First-principles data

HfSiO4 (hafnium silicate) (Pmmm, no. 47) (at 5 GPa) was studied in DFT (r2SCAN), where its calculated electronic band gap equals 2.5 eV. When HfSiO4 (amorphous) at ambient pressure is measured, the band gap is 6.0 eV.
As1 Ni1 Pd1 (P-62m, no. 189) was studied in MACE-MPA-0 (machine-learned potential), where its ΔHf equals -0.2 eV per atom.
In1 N5 Sc2 Y2 (Immm, no. 71) was studied in PET-MAD-S 1.6 (machine-learned potential), where its compression modulus equals 170 GPa.
Within HSE06@PBE, a sheet of SnS is found to have a valence band maximum below the vacuum level of 4.9 eV.
As5 In8 P3 (Pm, no. 6) (+2% biaxial strain in the (001) plane) was studied in hybrid DFT (HSE06), where its calculated electronic band gap equals 0.5 eV.
Within DFT (PBEsol), In1 O4 Sc1 Zn1 (R3m, no. 160) is found to have a frequency of the lowest Γ-point optical mode (negative values denote imaginary frequencies) of 79.27 cm^-1, a mean electronic dielectric constant ε∞ of 4.652 and a directionally averaged long-wavelength refractive index of 2.157.
Within DFT (r2SCAN), Ir1 La1 Si3 (I4mm, no. 107) (-0.75% biaxial strain in the (110) plane) is found to have a strain component in the direction normal to (110) of 0.636 %.
Ge2 Ni1 Pt2 (Amm2, no. 38) (at 5 GPa) was studied in PET-OMAD-S (machine-learned potential), where its V/N equals 14 Å³ per atom.
Within PET-MAD-S 1.6 (machine-learned potential), hexagonal close-packed aluminum (started as hcp) is found to have a single-crystal elastic constant C44 of 17.24 GPa, a ΔE relative to P63/mmc of 24.28 meV/atom, a ν_VRH of 0.343, a polycrystalline longitudinal sound velocity of 6.714 km/s, a transverse wave speed cT in a polycrystalline solid of 3.280 km/s and a θD^el of 435.3 K. Measurements on Al (Fm-3m) find a longitudinal speed of sound of 6.26 km/s (polycrystal, 293 K) and a transverse speed of sound of 3.13 km/s. Measurements on Al (fcc, Fm-3m) find a Poisson's ratio of 0.345. Measurements on Al (phase not stated) find a Debye temperature of 390 K (100 to 300 K, calorimetric, chosen to fit specific heat at 100-300 K).
An isolated sheet of S1 Se1 Ti1 was studied in MS2, where its ΔHf equals -1.3 eV per atom.
Within PBE+D3(BJ), SnMoS4 (P-6m2) (+2% biaxial strain in the (0001) plane) is found to have a calculated electronic band gap of 0.0 eV.
Al8 As1 P4 Sb3 (R3m, no. 160) (-4.5% biaxial strain in the (0001) plane) was studied in DFT (PBEsol), where its cell length a equals 7.766 Å, its c-axis lattice parameter equals 20.55 Å, its ρ_calc equals 3.620 g/cm^3, its average nearest-neighbor distance equals 2.398 Å, its shortest Al–X distance (X in the first shell) equals 2.336 Å and its maximum first-shell bond length around aluminum equals 2.618 Å.
CoPdSi (F-43m) was studied in DFT (PBE), where its mean density of states in a window of roughly ±0.2 eV centred on EF equals 0.620 states/eV per atom, its Fermi velocity averaged over the Fermi surface equals 4.302 10⁵ m/s, its G_VRH equals 58.95 GPa, its Hill Young's modulus EH equals 158.8 GPa, its single-crystal elastic constant C11 equals 295.5 GPa and its single-crystal elastic constant C12 equals 112.0 GPa.
Within GFN1-xTB (tight binding), Si5C4Sn (R3m) (at 4.5 GPa) is found to have a mean density of states in a window of roughly ±0.2 eV centred on EF of 0.134 states/eV per atom.
Within DFT (PBEsol), an isolated sheet of TaSe2 (tantalum diselenide) (+0.75% uniaxial strain along a shortest lattice vector) (remark: without LO-TO splitting) is found to have a highest optical phonon frequency at Γ of 258 cm^-1.
Al1 Ga1 In1 O6 Sc1 (Cm, no. 8) (+1.5% uniaxial strain along [010]) was studied in DFT (PBEsol), where its V/N equals 11 Å³ per atom.